NaMg$_{4}$V$_{3}$O$_{12}$ (I$\bar{4}$2d, No. 122) by r2SCAN (remark: signs depend on the cell's orientation) -> purely electronic Pockels coefficient r41 0.37 pm/V, purely electronic Pockels coefficient r63 0.34 pm/V
Li$_{10}$B$_{14}$O$_{25}$Cl$_{2}$ (F23, No. 196) by r2SCAN (remark: signs depend on the cell's orientation) -> purely electronic Pockels coefficient r41 0.05 pm/V